1. β-GaSe (P6<sub>3</sub>/mmc), iron-on-gallium substitution (Fe<sub>Ga</sub>), 1 in 16: DFT (LDA) (remark: doubtful: it includes the strain energy of another functional's geometry) substitution energy 2.43 eV
2. cinnabar CdTe, bismuth-on-tellurium substitution (Bi<sub>Te</sub>), 1 in 12: optB86b-vdW (remark: doubtful: it includes the strain energy of another functional's geometry) substitution energy 1.52 eV